First-principles data

With DFT (PBEsol), we obtain for neutral antisite Nb on the Al sublattice (Nb_Al) (next to 8 Al and 4 Mo) in TiNbMo2Al12 (I4/mmm, tetragonal) (32-atom simulation cell) a density of states within about 0.4 eV of the Fermi level of 0.383 states/eV per atom.
With r2SCAN meta-GGA, we obtain for a (100) film of ScPd5Ag2 (film thickness ca. 8 Å, Miller indices {110} in the underlying tetragonal lattice, Au substitution at the outermost Ag positions) a work function of 4.70 eV.
Calculations on a (10-10)-oriented surface of Y3AsS2 (P-3m1, trigonal) (slab thickness = 3.4 Å) with DFT-LDA (remark: doubtful: it includes the strain energy of another functional's geometry) yield a surface energy of 1.37 J/m2.
With HSE06 hybrid DFT, we obtain for Zr at the Hf position (Zr_Hf) (site 3 of 3) in Hf5TaC4N2 (P-3m1, trigonal) (on 1 of 15 sublattice sites) a substitution energy of -0.03 eV.
With r2SCAN meta-GGA, we obtain for Te at the As position (Te_As) (site 3 of 3) in Al6P2As3Sb (P3m1, trigonal) (on 1 of 12 sublattice sites) a substitution energy of 1.50 eV.
With HSE06 hybrid DFT, we obtain for a (11-20)-oriented surface of Pb2SnSeTe2 (P3m1, trigonal) (slab thickness = 8.9 Å) a calculated smallest direct gap of 1.511 eV.
Calculations on Pd6CuAg3Sb2 (Cm, monoclinic) with HSE06 hybrid DFT (remark: doubtful: it relaxed to a cell whose proportions differ from the given one's by over 8%) yield a calculated band gap of 0.00 eV.
Calculations on the (10-10) surface of LuIrAl (P-62m) (6.0 Å film) with r2SCAN meta-GGA yield a work function of 3.53 eV.
With DFT (PBEsol), we obtain for N at the O position (N_O) (site 4 of 4) in NaFeSO4F (P-1, triclinic) (on 1 of 16 sublattice sites) (remark: doubtful) a net spin moment of the cell of 0.254 μB and a largest spin moment on one atom of 3.500 μB.
Calculations on Cs2CaCd2S4 (C2/m) with r2SCAN meta-GGA yield a calculated band gap of 2.46 eV.
With r²SCAN+SOC, we obtain for Au2CuGa2 (Fmm2, orthorhombic) a density of states within about 0.4 eV of the Fermi level of 0.292 states/eV per atom.
With TM, we obtain for neutral interstitial Fe (Fe_i) in YFePdSi2 (I-4m2, tetragonal) (25-atom simulation cell) a density of states within about 0.4 eV of the Fermi level of 0.586 states/eV per atom.
Calculations on a (10-11) film of Mg2LaAs2 (approximately 10 Å thick, indexed in the ordered unit cell, with Sb on the outermost As sites) with HISS yield a work function of 4.78 eV.
With HSE06+D3(BJ), we obtain for a sheet of In2SSeTe (Cm, monoclinic) (layer count 1) (remark: doubtful) a calculated smallest direct gap of 0.372 eV.
Calculations on Sn at the S position (Sn_S) (4-fold site) in AgAlS2 (silver aluminum sulfide) (P3m1, trigonal) (on 1 of 18 sublattice sites) with DFT (PBEsol) (remark: doubtful) yield a substitution energy of 3.73 eV.
With r²SCAN+rVV10, we obtain for a neutral Cl-on-At antisite in Cs2PbCl2At2 (I4/mmm) (35-atom cell, from the pure elements) (remark: doubtful: it includes the strain energy of another functional's geometry) a formation energy of -0.71 eV.